NaRuPb2O6 [P21/c], (001) surface, 4.0 Å film | DFT-r2SCAN | net moment 0.10 μB per atom
GdNi4Si [Cmmm, no. 65] | MACE-MPA-0 (machine-learned potential) | shear modulus (Hill average) 69.30 GPa | Young's modulus (Hill average) 180.8 GPa | Poisson's ratio (Hill average) 0.304 | longitudinal speed of sound in a polycrystal 5.414 km/s | transverse speed of sound in a polycrystal 2.870 km/s | elastic Debye temperature 397.9 K
SrMgAu [Pnma, no. 62], (001)-oriented surface, film thickness 17.8 Å | DFT-HSE06 | calculated band gap 0.00 eV
Y8Ge3SbTe4 [R-3m, no. 166], neutral interstitial N atom, periodic cell with 32 atoms | r2SCAN+SOC | density of states within about 0.4 eV of the Fermi level 0.161 states/eV per atom
Y3Se2 [R-3c, no. 167] | PET-OMat-S (machine-learned potential) (remark: without LO-TO splitting) | top optical phonon 211 cm⁻¹
BaSi4O9 [P-6c2], Ge substituting for O (2-fold site), 1 in 18 | PBEsol+D3(BJ) | calculated widest gap near the Fermi level 1.587 eV | calculated gap between filled and empty levels 1.587 eV
YSc4CuS8 [R3m, no. 160], Br-on-S substitution (next to 1 Cu and 3 Sc), substitution level 1/16 | DFT-PBEsol | substitution energy 0.24 eV
FeNi2 [P-62m, no. 189] | EAM (force field) (remark: without LO-TO splitting) | top optical phonon 461 cm⁻¹
Ti3Rh4Au [R-3m], (10-10) surface, 5.0 Å film | DFT-HSE06 | density of states within about 0.2 eV of the Fermi level 0.440 states/eV per atom
Ir5Rh [Amm2, no. 38] | GAM | calculated band gap 0.00 eV
Hf4MoGe3 [C2/c, no. 15], Si-on-Ge substitution (next to 2 Ge and 8 Hf), substitution level 1/12 | optB88-vdW | density of states within about 0.4 eV of the Fermi level 0.542 states/eV per atom
Cd2SnBr6 [C2/m, no. 12] | PET-MAD-S 1.6+D3(BJ) (machine-learned potential) | lowest optical phonon at the zone centre (negative if imaginary) 21.57 cm⁻¹